Calculated properties

Rb₃TaTeSe₃ (#160) by r2SCAN+rVV10 → energy separation ΔE to the next valence band 0.02 eV
ZnGaPS (#160) by DFT-r2SCAN → effective hole mass parallel to the ab plane 0.33 m_e, hole mass parallel to the c-axis 1.8 m_e
La2Rh3Cu7 (P2/m) by DFT-r2SCAN → DOS at the Fermi level 0.39 per eV per atom
RbKPbF₆ (#163) by DFT-r2SCAN → EFG tensor eigenvalue Vzz for Rb 2.68 ×10²¹ V/m², η of the EFG at Rb 0.00, absolute value of the nuclear quadrupole coupling constant of rubidium 8.64 MHz, highest nuclear quadrupole resonance frequency of rubidium 4.32 MHz, EFG tensor eigenvalue Vzz for K 1.78 ×10²¹ V/m², η of the EFG at K 0.00